DFT results

r2SCAN run on CoSi2 in Fm-3m, Cr migration by the vacancy mechanism, on Co's site, paired with a vacancy of Co finished: net atomic charge of Cr from Bader analysis, lowest-energy state = 0.57 e, μ(Cr) in the lowest-energy state = 1.64 μ_B, ΔV_rel (ground state) = -0.4 Å³, d_min(Cr-Si) in the lowest-energy configuration = 2.39 Å, d_min(Cr-Co) in the lowest-energy configuration = 2.59 Å
r2SCAN run on TiSi (titanium monosilicide) in Pnma, no. 62, point defect Cr_i finished: q_Bader(Cr) = -0.41 e, local magnetic moment on Cr = 0.26 μ_B, trace of the relaxation volume tensor = 16.9 Å³, shortest chromium-titanium distance = 2.26 Å, shortest chromium-silicon distance = 2.28 Å
r2SCAN run on W2C (tungsten semicarbide) in P-31m, no. 162, point defect Cr_W finished: q_Bader(Cr) = 0.97 e, local magnetic moment on Cr = 2.30 μ_B, trace of the relaxation volume tensor = -2.0 Å³, shortest chromium-carbon distance = 2.04 Å